Computed values

tetragonal VIr5 [#123]
functional: DFT-r2SCAN
magnetic moment: 0.00 μB per atom

matlockite-type GdOCl
functional: Meep, on r2SCAN with the gap of HSE06
wire-grid polarizer extinction ratio at 193 nm: 3.5 dB
optical transmission through the wire-grid polarizer (WGP) at 193 nm: 75 %

tetragonal Li2ZnGeTe4 [#82]
functional: r2SCAN+rVV10
phononic thermal conductivity κ_ph parallel to the crystallographic a axis at 300 K from the BTE at the r2SCAN level: 3.49 W m⁻¹ K⁻¹
κ_ph(300 K) parallel to b from the Peierls–Boltzmann equation at the r²SCAN level: 3.49 W m⁻¹ K⁻¹
κ_L,c(300 K) from DFT (r2SCAN) + phonon BTE: 4.36 W m⁻¹ K⁻¹
phonon MFP at 50% of cumulative κ_L at 300 K from the Boltzmann transport equation with r2SCAN: 93.3 nm
average lattice thermal conductivity κ_L at 300 K without isotope scattering (Boltzmann transport equation, r2SCAN): 3.85 W m⁻¹ K⁻¹
four-phonon scattering rate of heat-carrying phonons normalized to their total rate at 300 K (Boltzmann equation, r2SCAN functional): 18.1 %

monoclinic ordered MgGeAs1.5P0.5 [#5], gap: own, wavelength: 800, thickness: 500
functional: r2SCAN with independent particles and r2SCANh's gap
difference in optical absorption threshold between polarizations: 0.25 eV
α at λ = 800 nm: 0.00 per μm
photovoltaic efficiency limit for an absorber thickness of 500 nm: 19.0 %
electronic contribution to the relative permittivity at the independent-particle level: 9.03

cubic TiCu5 [#216]
functional: DFT-r2SCAN
mean atomic volume: 12.5 Å³/atom

orthorhombic HfTiN [#31]
functional: isotropic Eliashberg theory in r2SCAN
isotropic Migdal–Eliashberg critical temperature: 1.0 K

tetragonal CuHg2GaSe4 [#121]
functional: DFT-HSE06
computed band gap: 0.48 eV

rhombohedral Ni9SiSb2 [#166]
functional: DFT-r2SCAN
formation energy per atom: -0.16 eV per atom